{"formula": "tolovkite (IrSbS)", "sg": "P213", "case": "carriers: holes", "xc": "HSE06 without spin-orbit coupling, averaged at 300 K, over all directions", "HSE06 mean hole effective mass without spin-orbit coupling [mₑ]": 0.457}